First-principles data

Calculations on the reaction [C5H4N]* + Ru(dmbd)(CO)3 → [C5H4N]Ru(dmbd)(CO)2* + CO (Ru(dmbd)(CO)3 = tricarbonyl(2,3-dimethylbutadiene)ruthenium) at a full inhibitor layer of pyridine (bound by pyridine → C5H4N* + ½ H2; 4.5 per nm²), less one molecule per cell, on pristine TiN(100) (1.78 nm² periodic slab model) with r2SCAN+rVV10 (remark: not checked against measurements; from a constrained structure, not a true saddle) yield an apparent activation energy relative to the separated reactants of 3.57 eV.

Calculations on Ga on Zn's site next to a vacancy of O in InGaZnO4 (P2/m) (with its cations ordered, on the O site with 3 In + 1 Zn neighbours at a mean 2.12 Å, net spin 0 μB at charge +3 and 1 μB at charge +2) with HSE06 (remark: one charge is never the lowest (negative U); the pair isn't bound at some charges; such values missed their lab check) yield an energy released on relaxing charge state +3 from the equilibrium geometry of charge state +2 to its own of 0.95 eV, a S (q = +3, from the q = +2 geometry) of 36, an effective phonon energy ħΩ in charge state +3, along the +3/+2 configuration coordinate of 21 meV, an effective phonon energy ħΩ in charge state +2, along the +3/+2 configuration coordinate of 20 meV and a PL FWHM (0 K, hole capture, initial charge +2) of 0.44 eV.

Calculations on O⁺ elimination from ReO2H⁺ in vacuum to yield Re(O)H with ωB97M-V//ωB97X-D3(BJ) (remark: not checked against measurements; a ground state's spin is unsure) yield a ΔE of dissociation at 0 K of 10.91 eV.

With r2SCAN+rVV10//rev-vdW-DF2, we obtain for an adlayer of MeCp on Hf/N-terminated HfN(100) (1.03 nm² cell) (remark: not checked against measurements) a ΔE_f per adsorbate at 1.0 nm^-2 vs. CH4(g) and H2(g), mean of 5.05 eV and a ΔE_f per adsorbate at 1.9 nm^-2 vs. CH4(g) and H2(g), mean of 4.98 eV.

Calculations on HMe-amd adsorbed on Al/Ni-terminated NiAl(110) (HMe-amd: N,N'-dimethylacetamidine) with r2SCAN+rVV10//rev-vdW-DF2 (remark: the same calculation in rev-vdW-DF2 missed its lab check) yield an E_ad (negative = bound) of -1.57 eV and a formation energy w.r.t. CH4(g) + NH3(g) + H2(g) of 3.57 eV.

With r2SCAN-D4//PBE0-D3(BJ), we obtain for the gas-phase reaction Ru(C6H6)(chd) → Ru(C6H6) + chd (chd: 1,3-cyclohexadiene) (remark: not checked against measurements) a reaction enthalpy Δ_rH at T = 298 K of 357.1 kJ mol⁻¹.

Calculations on the gas-phase dissociative ionization e⁻ + MeSO3H → SO2(OH)⁺ + CH3 + 2 e⁻ (parent molecule: methanesulfonic acid) with r2SCAN-D4//ωB97X-D3(BJ) (remark: not checked against measurements) yield a thermodynamic threshold (T = 0 K) of 12.56 eV.

With r2SCAN, we obtain for a regular Si-O bond near the interface of nitrided SiO2 on Si(001) (0.9 Å into the amorphous SiO2 from interface 1, total charge 0, reaction: among the atoms of Si-O + H2, a step that breaks H-H and forms Si-H and O-H) (remark: one path at one site in one model; a more direct path may be much lower; a higher saddle may be missing; not checked against measurements) a forward reaction barrier of 2.93 eV and a reverse barrier of 0.59 eV.

Calculations on a pair made of F at an interstitial site and F at an interstitial site in α-GaN (charge -1, spin 1/2, about Cs symmetry, nucleus: Ga with 4 N at 1.96 to 1.97 Å, 2.46 Å from the atom with the most spin) with HSE06 yield a C_Q(⁶⁹Ga) of 5.73 MHz, an asymmetry of the EFG tensor of 0.50, an atomic spin population (Voronoi partitioning) of 0.002 electrons, a s-orbital spin population in the atom's PAW sphere of -0.005 electrons, a local p-channel spin population (PAW-sphere projection) of -0.007 electrons and an atomic d spin population ρ_d (PAW sphere) of 0.009 electrons.

Calculations on an O atom (neighbours In at 2.07 Å (which has 6 O), In at 2.23 Å (6 O), In at 2.34 Å (6 O), In at 2.60 Å (6 O)) in amorphous In-Ga oxide (In:Ga = 3:1) (defect-free, quenched sample 2, 1 eV broadening, energy scale calibrated to ZnO's measured peak) with LAK with a full core hole on r2SCAN geometries (remark: not checked against measurements; a learned potential made the glass) yield a maximum cross-section σ_max of the 1st of 2 O K-edge absorption peaks of 0.96 Mb and a cross section at the 2nd of 2 maxima in the O K-edge NEXAFS of 0.79 Mb.

Calculations on a surface Ru atom (bonded to 9 Ru, and to W of the adsorbate; level with the adsorbate-free surface's top heavy atom) beside reacted W(NtBu)2(NMe2)2 (split into C10H24N3W (on Ru) and C2H6N (on Ru)) on adsorbate-free Ru(0001) (surface coverage 0.63 nm⁻²) with r2SCAN+rVV10 (remark: other products may be lower) yield a shortest Ru–Ru bond length of 2.58 Å, a longest Ru–Ru bond length of 2.81 Å and a distance from surface Ru to the bonded W atom of the adsorbate of 2.53 Å.

With LC-ωPBE-D3(BJ)/SMD//B3LYP-D4 with no outer waters, we obtain for the reaction [MoO3F(H2O)]⁻ + HF ⇌ [MoO2F2(OH)]⁻ + H2O in aqueous solution (remark: not checked against measurements, and ωB97M-V/SMD's mean absolute error on binding constants is 8.1 log units) a decadic logarithm of K_eq at 25 °C of 6.6.

With r2SCAN, we obtain for an O atom (bonded to 2 In and 2 Zn; 3.17 Å from the defect) at an O vacancy holding one H (charge +1; as H on metal; the missing O was bonded to 2 In and 2 Zn; nearest metals Zn at 1.8 Å, Zn at 1.9 Å, In at 2.2 Å, In at 2.6 Å and Ga at 3.4 Å) in amorphous mixed oxide of indium, gallium and zinc in the atomic proportions 2:1:2 (remark: such values missed their lab check; a learned potential made the glass) a ¹⁷O NMR quadrupolar coupling parameter C_Q of 1.89 MHz and an asymmetry η_Q of the quadrupole coupling tensor of 0.53.

With RPBE on r2SCAN geometries, we obtain for silver impurity atoms dissolved in Cu (Fm-3m, cubic) (remark: the same calculation in r2SCAN missed its lab check on differences between solutes) an equilibrium vacancy-mechanism diffusion activation energy Q, measured from its lowest-energy site of 1.51 eV.

Calculations on CH3C(O)CHCCH2(ads) → CH3CCHCCH2(ads) + O(ads) on Si-terminated PtSi(011) (axes b < a < c) with rev-vdW-DF2 (remark: this method missed its lab check) yield a forward activation barrier from the adsorbed reactant of 1.32 eV and an E_TS relative to the gas-phase reactant of -1.98 eV.

With rev-vdW-DF2, we obtain for SiH4* on Si-terminated Mo5Si3(110) (remark: some starts fell apart, so it may be short-lived) a smallest bond length between Si of the adsorbate and Mo of the surface of 2.57 Å, a smallest bond length between H of the adsorbate and Mo of the surface of 1.80 Å and a longest silicon-hydrogen bond length in the adsorbate of 1.70 Å.

Calculations on the gas-phase dissociative ionization e⁻ + TaF4(OtBu) → TaF4 + OtBu⁺ (rearranged) + 2 e⁻ with r2SCAN-D4//ωB97X-D3(BJ) (remark: not checked against measurements) yield a thermodynamic threshold (T = 0 K) of 10.64 eV.

With transition-state theory on RPBE//r2SCAN+rVV10, we obtain for the etch step *AlF + HF(g) → *AlF-F + H (on 1 O) (HF splitting its H-F bond) on amorphous Al2O3 with 7.2 F per nm² (at a site with one Al that starts bonded to F at 1.78, O at 1.80, O at 1.88, O at 1.88 and O at 1.88 Å, 1.11 nm² cell) (remark: not checked against measurements; a lower path may exist; a surface atom is also pulled from its site; one patch of a glass that a learned potential made; one site of one small amorphous model; the surface is metastable, as it has a lower form) a log10 of the rate constant in s⁻¹ for reaction from the adsorbed state at 25 °C of 5.4, a log10 of the rate constant in s⁻¹ for reaction from the adsorbed state at 250 °C of 8.7 and a log10 of the rate constant in s⁻¹ for reaction from the adsorbed state at 600 °C of 10.5.

Calculations on the asymmetric 43.2° grain boundary (5 -8 4)/(-10 -2 1) (Σ35) in bcc W with RPBE (remark: not checked against measurements) yield a grain-boundary energy γ_GB of 2.34 J/m².

With CCSD(T)//ωB97X-D3(BJ), we obtain for the gas-phase protolysis TaI5 + HCl → TaClI4 + HI (remark: the same calculation in ωB97M-V missed its lab check on transition metals' reaction enthalpies) an enthalpy change of the reaction at 298 K of -8.8 kJ mol⁻¹.

With PBEsol ΔSCF on r2SCAN geometries, we obtain for an O atom (bonded to 1 Ti at 1.79 Å and 2 Al at 1.93 to 1.97 Å; 3.0 Å from the defect's centre; 1.9 Å into the amorphous Al2O3 from the electrode's outer plane) at O on N's site (in the electrode's outer plane) in a stack of amorphous Al2O3 between TiN(001) electrodes with 5.2 more O per nm² (remark: atoms' shifts narrowly missed their lab check; one small model of the interface; the stack has a lower, rebuilt form; the shift's zero is unsure by a few tenths of an eV) an O 1s core-level shift (CLS) referenced to the average binding energy 3 to 5.5 Å from the metal in amorphous Al2O3 with the defect absent of -0.65 eV, an initial-state part of the O 1s XPS chemical shift, measured from the mean line position 3–5.5 Å away from the metal in amorphous Al2O3 with the defect absent of 0.55 eV and a final-state contribution to the O 1s core-level shift relative to the average line 3 to 5.5 Å from the metal in defect-free amorphous Al2O3 of -1.20 eV.

Calculations on a pair of neutral Kr and Hf atoms in vacuum (most stable electronic state found, E = 0 for the dissociated atoms) with scalar-relativistic PBE0 (remark: not checked against measurements) yield an interaction potential at an internuclear distance of 0.35 Å of 8848.5 eV, an interaction potential at an internuclear distance of 0.4 Å of 6034.6 eV, an interaction potential at an internuclear distance of 0.45 Å of 4254.4 eV, an interaction potential at an internuclear distance of 0.5 Å of 3059.4 eV, an interaction potential at an internuclear distance of 0.6 Å of 1604.3 eV and an interaction potential at an internuclear distance of 0.7 Å of 897.1 eV.

Calculations on a Zr atom (bonded to 4 Cl, and to 2 O of the surface) of intact adsorbed ZrCl4 on silanol-terminated SiO2 (α-cristobalite, (101) face) with 4.9 single ≡Si–OH sites per nm² (surface coverage 0.61 nm⁻²) with r2SCAN on r2SCAN+rVV10 geometries yield an initial-state Bader charge of Zr (no core hole) of 2.44 e, a Bader charge on core-ionised Zr, counting the hole's positive charge of 2.38 e and a ΔN_Bader of the adsorbate (core-hole state minus ground state, overestimates charge transfer) of 0.16.

Calculations on Nb replacing Sn in tetragonal rutile SnO2 (charge state +1, free-carrier scattering neglected, directionally averaged) with r2SCAN + T-matrix and Boltzmann transport (remark: this method missed its lab check on dopants that give free carriers; the defect's scattering is probably a little low; the change in the bonds probably reaches beyond the atoms calculated) yield a k_L (300 K, defect conc. 1e17 cm⁻³) of 47.1 W/mK, a lattice thermal conductivity κ_L (300 K, 1e18 defects/cm³) of 47.0 W/mK, a lattice thermal conductivity κ_l (300 K, 1e19 defects/cm³) of 46.3 W/mK, a phononic thermal conductivity at 300 K with 1 × 10²⁰ defects per cubic centimeter of 41.1 W/mK and a phonon heat conductivity for 1 × 10²¹ defects per cubic centimeter at 300 K of 25.5 W/mK.

With transition-state theory on optB88-vdW//r2SCAN+rVV10, we obtain for the reaction MoO2Cl* + H2 → MoHO2* + HCl on O-MoO2Cl*-bearing amorphous TiO2 surface with 4.1 OH per nm², made by O-H* + MoO2Cl2 → O-MoO2Cl* + HCl (lateral cell area 1.46 nm², under 10 Pa of gas) (remark: not checked against measurements; one patch of a glass that a learned potential made; the precursor's own reaction is doubtful) an activation energy for reaction out of the adsorbed state from the Arrhenius equation at 250 °C of 1.26 eV, a base-10 logarithm of the unimolecular rate constant from the adsorbed state in s⁻¹ at 250 °C of -2.9, a base-10 logarithm of the reverse rate coefficient in s⁻¹ at 250 °C of 7.3, an E_a for desorption of the gaseous product (Arrhenius, 250 °C) of 0.39 eV, a common logarithm of k_des in s⁻¹ for the volatile product at 250 °C of 11.3 and a log10 of the probability of reaction per gas-surface collision at 250 °C of -15.2.

Calculations on In–As bond cleavage in InCl2(H2O)-AsH2 (a cluster model of InAs) by HCl in aqueous solution (via initial addition of the incoming ligand to the metal, 1 M etchant as a preformed complex, 3 added explicit waters) with PBE0-D3(BJ)/SMD//B3LYP-D4 (remark: this method missed its lab check; in ωB97M-V/SMD it lies below a neighboring minimum, so is no barrier from that side; the vibrations don't confirm a saddle; includes the metal's uptake of water; the metal may hold too few waters) yield a Gibbs energy ΔG of the In–As bond-breaking transition state TS3 at 25 °C referenced to infinitely separated reactants of 15.9 kJ mol⁻¹.

With scalar-relativistic r2SCAN, we obtain for a pair of neutral Pd and Hf atoms in vacuum (pair potential normalized to the Coulomb repulsion of the bare nuclei, lowest electronic state obtained) (remark: not checked against measurements) a φ(r = 0.35 Å) of 0.0804, a φ(r = 0.4 Å) of 0.0627, a φ(r = 0.45 Å) of 0.0490, a φ(r = 0.5 Å) of 0.0382, a φ(r = 0.6 Å) of 0.0244 and a φ(r = 0.7 Å) of 0.0161.

Calculations on an ordered substitutional alloy with Pb occupying 1/16 of the Ge sites in Ge (Fd-3m, cubic) (cell formula Ge15Pb, SG F-43m, charge 0, tensile axis [111], other σ_ij = 0) with PBEsol yield a true stress in tension at 15% strain of 11.1 GPa, a true stress in tension at 16.2% strain of 11.2 GPa, a true stress in tension at 17.5% strain of 11.1 GPa, a true stress in tension at 20% strain of 11.0 GPa and a true stress in tension at 22.5% strain of 10.2 GPa.

With r2SCAN, we obtain for an O atom (bonded to 2 Ga and 1 Zn; to 1 In, 1 Ga and 1 Zn without the defect; 2.31 Å from the defect) at interstitial H (charge -1; as H on metal; nearest metals In at 1.7 Å, Zn at 1.9 Å, Ga at 2.3 Å, Ga at 2.9 Å and In at 3.3 Å) in amorphous In-Ga-Zn oxide (In:Ga:Zn = 1:3:2) (remark: not checked against measurements; a learned potential made the glass; usually not the lowest form at this charge; without the cell's charged background, about 0.2 eV higher per unit of positive charge; with the core hole its sign may differ) an initial-state O 1s binding energy relative to the average for oxygen in the defect-free film of -0.56 eV and a change in the atom's initial-state O 1s binding energy on introducing the defect of -0.51 eV.

Calculations on the recoil ejection of Br from the surface of (2×1)-reconstructed Si(100) surface with one H per dimer atom, of which 6.8 per nm² are then replaced with Br (topmost Br, bonded to 1 surface Si atom, initial velocity along the outward normal, 1.18 nm² supercell, T = 0 K) with r2SCAN molecular dynamics (remark: this method missed its lab check on differences between elements' cohesive energies; from the kinematics of one elastic head-on hit from behind, so not a sputtering threshold) yield a He ion energy required to give the threshold recoil in a head-on elastic collision of 26.2 eV, a Ne ion energy required to give the threshold recoil in a head-on elastic collision of 7.39 eV, an Ar ion energy required to give the threshold recoil in a head-on elastic collision of 5.36 eV, a Kr ion energy required to give the threshold recoil in a head-on elastic collision of 4.76 eV, a Xe ion energy required to give the threshold recoil in a head-on elastic collision of 5.06 eV and a knock-on threshold (incident electron energy) of 151 keV.

Calculations on a single Co adatom on monolayer 1T-SnS2 (including any reaction with the surface) with HSE06+D3(BJ)//r2SCAN+rVV10 (remark: the same calculation in r2SCAN+rVV10 missed its lab check; it reacts with the surface, and a lower structure may well be missing) yield an atomic binding energy to the surface, referenced to the atom in vacuum (positive if bound) of 3.00 eV.

Calculations on the loss of one H atom from adsorbed SiH3 to the Mo(110) surface, leaving SiH2* and H* with rev-vdW-DF2 yield a Si–H distance in the transition state, breaking bond of 1.85 Å, a TS imaginary mode frequency with a frozen slab (absolute value) of 393 cm^-1, a net Bader charge of the adsorbate at the transition state of -0.58 e and a ZPE correction to the forward barrier of -0.04 eV.